We ran r2SCAN meta-GGA on monoclinic Zn2Be3Si5N10 (Pc) and found that its heat of formation is -1.19 eV atom⁻¹.
We ran r2SCAN, without spin-orbit coupling, averaged at 300 K, over all directions on NdAlO3 (Imma) and found that its average effective mass of holes is 1.75 m0.
When monoclinic K3As2 (P2_1) is calculated with r2SCAN+rVV10, the magnetic moment is 0.00 μB per atom.
We ran r2SCAN+D4 on monoclinic SbSe2 (C2/m) and found that its ρ is 5.58 g/cm³ and its energy relative to competing phases is -1 meV atom⁻¹.
When hexagonal La5Co12Al54 (P6/mmm) is calculated with r2SCAN meta-GGA, the bulk elastic modulus is 98 GPa.
When cubic K2W3S4 (Pm-3m) is calculated with r2SCAN meta-GGA, the shear modulus μ is 14 GPa and the tensile modulus is 35 GPa.
When AlPaCl8 (I-4) is calculated with HSE06 hybrid DFT, the calculated smallest valence-to-conduction band separation at the same k-point is 4.02 eV.
When tetragonal Y2W2O7 (100) (I4_1/a) is calculated with r2SCAN+U, the ionization energy is 3.68 eV.